Computed values

r²SCAN predicts that Ti at the coincidence interface of Cu(111) with Al-terminated wurtzite AlN(0001) (one solute atom per 0.72 nm², matched at 13:9 surface cells, rotated by 13.9°, AlN strained by -2.2% and -2.2%) (remark: not checked against measurements; an idealized interface, with no sites tried inside the AlN; the conductor would break within itself first) has a free-surface segregation energy from a substitutional site in bulk Cu (negative if bound) (solute on the Cu fracture surface) of -0.19 eV. r²SCAN gives interfacial Pd in the Cu(111)/TaN(111) coincidence cell (rocksalt TaN terminated by Ta) (Γ = 1/0.72 atoms/nm², 13:9 interface supercell, twisted by 13.9°, TaN lattice strained -2.3% and -2.3%) (remark: not checked against measurements; an idealized interface, with no sites tried inside the TaN; the partner has distorted; the conductor would break within itself first) a free-surface segregation energy from a substitutional site in bulk Cu (negative if bound) (solute on the TaN fracture surface) of -0.72 eV.